{"compound": "S substituting for Co at the coincidence interface of Si-terminated CoSi2(111) with N-terminated WC-type TaN(0001)", "system": "solute at the most open of the Co sites, 0.86 nm² of interface per solute, matching 7:12 surface unit cells, rotated 10.9°, TaN at -2.2% and -2.2% strain", "method": "DFT (r2SCAN)", "remark": "not checked against measurements; an idealized interface, with no sites tried inside the TaN; a lower structure may exist; the clean interface may be only metastable", "energy of the segregated solute minus that of the solute on a substitutional site in bulk CoSi2 [eV]": -0.52}
{"compound": "O vacancy near the interface of monoclinic HfO2 with its (001) face on amorphous SiO2", "system": "z = 1.5 Å into m-HfO2, with z = 0 at interface 1", "method": "TASK", "remark": "one site in one model; the same calculation in HSE06 missed its lab check", "Fermi level above the monoclinic HfO2 VBM at which charge states +2 and +1 have equal formation energy [eV]": 3.09, "Fermi level above the monoclinic HfO2 VBM at which charge states +1 and 0 have equal formation energy [eV]": 3.77, "Fermi level above the monoclinic HfO2 VBM at which charge states 0 and -1 have equal formation energy [eV]": 5.03}
{"compound": "reaction 7 AlH3(N(CH3)3)(g) + Ti(CH3)Cl3(g) → Al3Ti(s) + AlH2(CH3)(g) + 3 AlH2Cl(g) + 7 N(CH3)3(g) + 13/2 H2(g)", "method": "ωB97M-V with measured sublimation enthalpies and rev-vdW-DF2's formation energy of the solid", "remark": "this method missed its lab check", "change in enthalpy on reaction, ΔH, at 298 K [eV]": 2.13}
{"compound": "aqueous Si-Ge scission with HCl as the etching species (SiH2(GeH3)-GeH3 cluster for SiGe)", "system": "reactants plus 3 explicit H2O, preformed etchant complex conc. 1 M, direct non-adduct route", "method": "ωB97M-V/SMD//B3LYP-D4", "remark": "this method missed its lab check; rough, as its top isn't a saddle; ωB97M-V's barriers for Ge and SiGe are far above those from measured etch rates", "gas-phase electronic contribution to ΔG‡ at 25 °C [kJ/mol]": 81.2, "continuum solvation component of the Gibbs free energy barrier at 25 °C [kJ/mol]": 2.4, "ZPE contribution to ΔG‡ at 25 °C [kJ/mol]": -10.1, "thermal enthalpy correction to ΔG‡ (excluding ZPE) at 25 °C [kJ/mol]": 9.1, "ΔG‡ − ΔH‡ at 25 °C (entropic term, −TΔS‡) [kJ/mol]": 28.6}
{"compound": "clean Mo(110)", "system": "reaction GaMe3 → GaMe2* + Me* (GaMe3 = trimethylgallium) at a full inhibitor layer of aniline (bound by aniline → C6H6N* + ½ H2; 2.6 per nm²), less one molecule per cell,, simulation cell cross-section 1.54 nm²", "method": "optB88-vdW//r²SCAN+rVV10", "remark": "not checked against measurements; from a constrained structure, not a true saddle", "saddle-point energy relative to the isolated reactants [eV]": -1.68}
{"compound": "α-cristobalite SiO2(101) with 4.9 Cl per nm²", "system": "surface Si atom (bonded to 3 O and Cl; 2.4 Å below the surface's top heavy atom; one of 4 alike)", "method": "HSE06 ΔSCF on r²SCAN+rVV10 geometries", "remark": "its lab check passed, but had no case like this", "E_B(Si 2p3/2) (E_vac = 0, calibrated to one experimental line) [eV]": 109.25, "Si 2p3/2 BE shift from the substrate signal [eV]": 0.19}
{"compound": "silicon", "system": "interstitial boron (B_i), μ_tot(q = +1) = 0 μB, μ_tot(q = 0) = 1 μB", "method": "DFT (r2SCAN)", "remark": "one charge is never the lowest (negative U); from an extrapolated curve; such values missed their lab check", "reorganisation energy λ for q = 0, starting at the q = +1 equilibrium geometry [eV]": 0.54, "Huang–Rhys factor S for relaxation in charge state 0 from the geometry of charge state +1": 26}
{"compound": "pristine β-Si3N4(10-10)", "system": "etch step HCl(g) → Cl (on 1 Si) + H (on 1 N) (HCl splitting its H-Cl bond, starting over Si and N), supercell cross-section 1.32 nm²", "method": "RPBE//r²SCAN+rVV10", "remark": "not checked against measurements; a barrierless path may exist", "reaction barrier measured from the adsorbed initial state [eV]": 0.11, "ΔE_TS vs. isolated reactants [eV]": -0.17}
{"compound": "amorphous In-Ga-Zn oxide (In:Ga:Zn = 5:1:3)", "system": "In atom (bonded to 5 O; 3.44 Å from the defect) at an O vacancy holding one H (charge +1; as H on metal; the missing O was bonded to 3 In and 1 Zn; nearest metals In at 2.0 Å, In at 2.2 Å, Zn at 2.2 Å, In at 2.7 Å and In at 3.5 Å)", "method": "LAK on r²SCAN geometries", "remark": "such values missed their lab check, which had only other elements; a learned potential made the glass", "indium-115 quadrupolar coupling C_Q [MHz]": -115}
{"compound": "tetragonal (P42/nmc) Hf0.5Zr0.5O2 with Ga on 12.5% of the cation sites and compensating vacancies on 3.12% of the O sites", "system": "clamped to the polar phase's (001) plane at -2% biaxial strain, in its own lowest orientation, one quasi-random Hf14Zr14Ga4O62 cell", "method": "HSE06 on r²SCAN+rVV10 geometries", "remark": "not checked against measurements; the tetragonal cell is distorted, and is tetragonal only on average", "theoretical band gap (counting any defect levels) [eV]": 5.34}
{"compound": "bixbyite indium oxide", "space_group": "No. 206", "system": "hydrogen-zinc pair (H_i–Zn_In), charge +1, spin 1/2, on the In site with 6 O at a mean 2.19 Å, about C1 symmetry, nucleus: In with 6 O at 2.13 to 2.29 Å, 4.79 Å from the atom with the most spin", "method": "DD-PBE0 on HSE06 geometries", "remark": "the sign means little, as η is near 1", "C_Q(¹¹⁵In) [MHz]": -96.7}
{"compound": "amorphous phase of InGaZnO4 (3 K/ps quench)", "system": "O atom (bonded to 1 In and 3 Ga; 3.57 Å from the defect) at an O vacancy holding two H (charge 0; as two H on metals; the missing O was bonded to 3 In and 1 Zn; nearest metals Zn at 1.9 Å, In at 2.2 Å, In at 2.2 Å, In at 2.3 Å and Ga at 3.1 Å)", "method": "LAK on r²SCAN geometries", "remark": "such values missed their lab check; a learned potential made the glass", "C_Q(¹⁷O) [MHz]": -2.75}
{"compound": "Pd4SrB", "space_group": "No. 62", "system": "structure optimized with r2SCAN, axes chosen so that c > a > b", "method": "PBEsol + Boltzmann transport with a constant relaxation time", "remark": "the same calculation in r2SCAN missed its lab check on Hall coefficients for a constant mean free path; the mean Hall coefficient's sign depends on the scattering that is assumed; so anisotropic that a polycrystal's value can lie far from the mean", "ordinary Hall coefficient for B ∥ a and ω_cτ ≪ 1 at 295 K (R_H < 0 for electrons) [×10⁻¹⁰ m³/C]": 5.08, "initial slope dρ_H/dB of the ordinary Hall resistivity for B ∥ b at 295 K (negative if electron-like) [×10⁻¹⁰ m³/C]": -3.85, "initial slope dρ_H/dB of the ordinary Hall resistivity at 295 K for B ∥ c (negative if electron-like) [×10⁻¹⁰ m³/C]": -9.79, "low-field ordinary Hall constant at 295 K, averaged over field directions (positive if hole-like) [×10⁻¹⁰ m³/C]": -2.85}
{"compound": "otherwise clean Si(001)-2×1, with one P atom as the first atom's partner in its dimer", "system": "reaction H* + H* → H2(g) (recombinative desorption) at neighbouring atoms of two dimers in one row (Si-H and Si-H), 2.36 nm² cell", "method": "transition-state theory on HSE06-D3(BJ)//r²SCAN+rVV10", "remark": "r2SCAN+rVV10 missed its lab check on barriers; a bare dimer is flat rather than buckled in some state; its electronic state is in doubt", "log₁₀ of the first-order rate constant for barrier crossing at 400 °C, in s⁻¹": -2.2, "log₁₀ of the first-order rate constant for barrier crossing at 600 °C, in s⁻¹": 1.5, "log₁₀ of the first-order rate constant for barrier crossing at 800 °C, in s⁻¹": 3.9, "log₁₀ of the first-order rate constant for barrier crossing at 1000 °C, in s⁻¹": 5.6}
{"compound": "Na atom inserted into amorphous TiSi2O6", "system": "net charge +1, mean of the cells", "method": "HSE06 on r²SCAN geometries", "remark": "not checked against measurements; a learned potential made the glass", "barrier to diffuse 10 Å from its lowest-energy site [eV]": 0.66}
{"compound": "isolated slab with 5 metal-atom layers built from bulk P42/nmc Hf0.5Zr0.5O2 in the (101) orientation", "system": "bare 2×1 slab, Hf and Zr on alternating cation planes, indices based on a 3.6 × 3.6 × 5.2 Å unit cell", "method": "r²SCAN+rVV10", "remark": "not checked against measurements; the k-mesh can miss a band edge", "mean IE of the two faces [eV]": 7.14, "χ (mean of both faces) [eV]": 2.76, "theoretical band gap (counting any surface states) [eV]": 4.38}
{"compound": "F interstitial in amorphous In-Zn-O (In:Zn = 2:1)", "system": "charge -1, as a fluoride ion, with F bonded to Zn at 1.98 Å, Zn at 1.98 Å, In at 2.46 Å", "method": "DFT (r2SCAN)", "remark": "a learned potential made the glass", "highest defect-mode frequency in the harmonic, fixed-host approximation [1/cm]": 418, "QTAIM charge of that F atom [e]": -0.79}
{"compound": "cadmium", "space_group": "No. 194", "system": "coherent twin interface on the (10-11) plane, laterally displaced from the ideal structure", "method": "PBEsol on r²SCAN geometries", "remark": "not checked against measurements; the crystal is soft or unstable, so it depends on the cell's height", "fault energy per unit area [mJ/m²]": 121}
{"compound": "InP", "space_group": "F-43m", "system": "in uniaxial strain normal to (100), lateral lattice held", "method": "DFT (r2SCAN)", "length of the most stretched In–P bond at 33% tensile strain [Å]": 2.867, "length of the most stretched In–P bond at 36% tensile strain [Å]": 2.897, "length of the most stretched In–P bond at 39% tensile strain [Å]": 2.928, "length of the most stretched In–P bond at 42% tensile strain [Å]": 2.959, "length of the most stretched In–P bond at 45% tensile strain [Å]": 2.991}
{"compound": "MoSi2", "system": "step along [1-11] on the (110) surface, C11b structure, unreconstructed, one layer high, from the vicinal (2 1 -1) surface with terraces 5.9 Å wide, second lowest-energy edge termination in PBEsol at midway chemical potentials, whose least coordinated atom is Si with 5 neighbours, with 1 more Si atom per period than the crystal and its terraces would have", "method": "DFT-PBEsol", "remark": "the same calculation in r2SCAN+rVV10 missed its lab check", "step formation energy per period at chemical potentials midway between the elemental limits [meV]": 823, "step line energy at the midpoint of the chemical potential range bounded by the pure elements [meV/Å]": 182.4, "E_step per period (Mo-rich, μ_Mo = μ of pure Mo) [meV]": 1276, "E_step per period (Si-rich, μ_Si = μ of pure Si) [meV]": 371}
{"compound": "gallium zinc oxide (amorphous, 5 Ga per 1 Zn)", "system": "O atom (bonded to 3 Ga at 1.88 to 1.92 Å), defect-free quenched configuration #1", "method": "HSE06 on r²SCAN geometries", "remark": "such values missed their lab check; a learned potential made the glass", "C_Q(¹⁷O) [MHz]": 5.73}
{"compound": "the aqueous cleavage of the Si-O bond of Si(OH)-O at a corner of the cube Si8O12, whose other corners bear H (a cluster model of SiO2) by HF2⁻", "system": "3 further explicit waters, etchant at 1 mol/L, associative path", "method": "r²SCAN-D4/SMD//B3LYP-D4", "remark": "this method missed its lab check; the change with temperature is unreliable", "log10(k_Eyring/s⁻¹) per bond at 80 °C with 1 mol/L etchant": 4.4}
{"compound": "rutile-structured TiO2 with Ti-site Si substitution (4 in 8 f.u.)", "system": "fixed-strain, single-domain calculation at 0 K on one stress-free quasirandom Cm structure, a ≤ b in the ideal rutile basis", "method": "r²SCAN+rVV10 with PBEsol's Born charges and ε∞", "remark": "this method missed its lab check; the cell is polar, so this may be a frozen ferroelectric's response; undoped rutile TiO2 comes out much too soft", "⟨ε_s⟩": 34.1, "zero-frequency relative permittivity along a": 36.0, "zero-frequency dielectric constant for E ∥ b": 36.0, "static dielectric constant along c": 30.5}
{"compound": "reaction Al(acac)(CH3)2* → Al(acac)(CH3)* + CH3* on Al/Sc-terminated Al3Sc(111)", "system": "acac: acetylacetonate", "method": "harmonic transition-state theory on optB88-vdW//rev-vdW-DF2", "remark": "the same calculation in rev-vdW-DF2 missed its lab check on barriers", "log10 k_fwd (s⁻¹) at 200 °C": 3.9, "log10 k_fwd (s⁻¹) at 300 °C": 5.6, "log10 k_fwd (s⁻¹) at 400 °C": 6.9, "log10 of the site-normalized backward rate constant in s⁻¹ at unit coverages, 300 °C": 5.3, "reactive sticking coefficient at 300 °C (log10)": -0.4}
{"compound": "reaction Al(iPr-amd)(CH3)2* → Al(iPr-amd)(CH3)* + CH3* on Al/Ni-terminated NiAl(110)", "system": "iPr-amd: N,N'-diisopropylacetamidinate", "method": "RPBE//rev-vdW-DF2", "remark": "the reactant is unbound in this method, so this means little", "energy barrier for the surface reaction from the adsorbed initial state [eV]": 0.89}
{"compound": "CHCHC adsorbed on Rh(111) precovered with 4.0 I per nm²", "system": "1.01 nm² cell", "method": "optB88-vdW//rev-vdW-DF2", "remark": "the same calculation in rev-vdW-DF2 missed its lab check on clean surfaces", "formation energy referenced to gas-phase CH4 and H2 [eV]": 3.79, "ΔE_ads relative to the clean surface (positive = weaker adsorption) [eV]": 0.57}
{"compound": "reaction IrF6(g) + B2H6(g) → Ir(s) + 2 BF3(g) + 3 H2(g)", "method": "ωB97M-V with measured sublimation enthalpies", "remark": "this method missed its lab check", "change in enthalpy on reaction, ΔH, at 298 K [eV]": -14.25}
{"compound": "interfacial O vacancy in the SiO2/Si(001) model 2", "system": "5.0 Å into the amorphous SiO2 from interface 1, total charge 0, reaction: Si-Si + H2O → Si-OH + H-Si", "method": "hybrid DFT (HSE06)", "remark": "one path at one site in one model; may include a change elsewhere in the stack; not checked against measurements", "activation barrier in the forward direction [eV]": 1.33, "reverse barrier [eV]": 3.02, "E_FS − E_IS [eV]": -1.70}
{"compound": "amorphous InGaZnO_x (In/Ga/Zn molar ratio 1/3/6)", "system": "Zn atom (with a share of the trapped electrons; neighbours O at 1.96, 1.98 and 2.03 Å; nearest metal Ga at 2.52 Å; 1.53 Å from the defect) at an O vacancy (charge 0; the missing O was bonded to 1 Ga and 3 Zn; nearest metals Zn at 1.5 Å, Ga at 1.5 Å, Zn at 2.0 Å, Zn at 2.3 Å and Zn at 3.4 Å)", "method": "HSE06 ΔSCF on r²SCAN geometries", "remark": "not checked against measurements; a learned potential made the glass", "Zn 2p chemical shift in binding energy, referenced to the average of all Zn sites in the defect-free film [eV]": -0.13}
{"compound": "single gas-phase pair of neutral K and Ta atoms", "system": "lowest electronic state found, relative to the separated-atom limit", "method": "scalar-relativistic PBE0", "remark": "not checked against measurements; lacks spin-orbit coupling, which matters here", "interaction potential at an internuclear distance of 1 Å [eV]": 144.2, "interaction potential at an internuclear distance of 1.1 Å [eV]": 94.55, "interaction potential at an internuclear distance of 1.2 Å [eV]": 62.76, "interaction potential at an internuclear distance of 1.3 Å [eV]": 42.06, "interaction potential at an internuclear distance of 1.4 Å [eV]": 28.31, "interaction potential at an internuclear distance of 1.5 Å [eV]": 19.04}
{"compound": "[Ga(H2O)6]3+ + Br- = [GaBr(H2O)5]2+ + H2O (aqueous)", "method": "DLPNO-CCSD(T)/CBS//B3LYP-D4 plus ωB97M-V/SMD solvation with no outer waters", "remark": "the same calculation in ωB97M-V/SMD missed its lab check; the method's mean absolute error on like measurements is 9.5 log units", "log10 K_assoc at T = 25 °C": 10.0}
{"compound": "gaseous BH(NH2)", "system": "name: amidohydridoboron", "method": "ωB97X-D3(BJ)", "B Hirshfeld charge [e]": 0.05, "Hirshfeld (stockholder) charge of the terminal H directly attached to the central B [e]": -0.06, "net Hirshfeld charge on the amido (NH2) group [e]": 0.01, "B Hirshfeld spin population": 0.82, "Hirshfeld ρ_s of the terminal H at the central B": 0.07, "Hirshfeld spin on NH2": 0.11}